Simulation summary

With r²SCAN+rVV10, we obtain for Ni3Sn4(001) with a BaAg5(0001) overlayer, fit 2 a separation work of 1.77 J/m2, a shortest interfacial contact distance of 2.58 angstrom and a contact potential difference Φ(BaAg5) − Φ(Ni3Sn4) of -0.384 eV.
Calculations on the (110) tetragonal SiS2 surface (I-42d, no. 122) with DFT (r2SCAN) yield a surface energy γ of 0.7 J/m2.
Calculations on BiTaO4(010) with a Hf(10-11) overlayer with r²SCAN+rVV10 yield a shortest interfacial contact distance of 1.99 angstrom and an interfacial dipole of 1.89 eV.
Calculations on SnSe2(0001) with a SmSI(0001) overlayer with r²SCAN+rVV10 yield a separation work of 0.190 J/m2, a shortest interfacial contact distance of 3.76 angstrom and an interfacial dipole of -0.0747 eV.
With r²SCAN+rVV10, we obtain for Hg2CuTe3 (Imm2, no. 44) a compression modulus of 50 GPa.
With r²SCAN+rVV10, we obtain for Ba2ZrO4(001) with a KBr(100) overlayer a separation work of 0.281 J/m2, a shortest interfacial contact distance of 2.81 angstrom and an interfacial dipole of 0.386 eV.
With r²SCAN+rVV10 with HSE06 band edges, we obtain for monolayer CaFI stacked on monolayer GaSe a CBM of CaFI relative to GaSe of 1.55 eV.
With r²SCAN+rVV10, we obtain for Pm-3m BaMoO3(110) on Pnma LaScO3(100) a shortest interfacial contact distance of 2.06 angstrom and an interfacial dipole of 0.192 eV.
Calculations on amorphous Zr0.7Al0.3O1.59N0.18 on GaN with r²SCAN with hybrid band edges (remark: a learned potential made the glass; this method failed a lab check: barrier for electrons) yield a CBM of Zr0.7Al0.3O1.59N0.18 relative to GaN of 1.40 eV.
With r²SCAN+rVV10, we obtain for Cu2HgSiS4(010) with a Ru7B3(0001) overlayer a shortest interfacial contact distance of 2.25 angstrom and an interfacial dipole of -0.150 eV.
Calculations on In0.125Ga0.875N/In0.125Al0.875N on GaN(0001) with HSE06 + SOC yield a CBM of In0.125Al0.875N relative to In0.125Ga0.875N of 0.987 eV, a calculated bandgap of In0.125Ga0.875N of 2.75 eV and a calculated bandgap of In0.125Al0.875N of 4.34 eV.
Calculations on monolayer PtTe2 stacked on monolayer PtS2 with r²SCAN+rVV10 with HSE06 band edges yield a CBM of PtTe2 relative to PtS2 of 0.186 eV.